{"formula": "reaction AlCpI2* → AlCpI* + I* on Al/Co-terminated CoAl(110)", "xc": "harmonic transition-state theory on rev-vdW-DF2", "remark": "this method missed its lab check on barriers; an adsorbate's ring lies on the surface, and has nearly left its metal; close to its periodic image, so may depend on the cell's size", "log₁₀(k_−1/s⁻¹), reverse step, per site with θ = 1 for each reacting adsorbate, T = 300 °C": 8.5}